Computed values

DD-r2SCAN gives As on Si's site next to a vacancy of O in α-quartz SiO2 (P3221) (net spin 1 μB at charge 0 and 0 μB at charge -1) (remark: such barriers missed their lab check, and real ones can be far lower) a classical e⁻ capture barrier (CCD curve crossing, q_initial = 0) of 0.51 eV and a Marcus activation energy for electron capture by the defect in charge state 0 of 0.31 eV.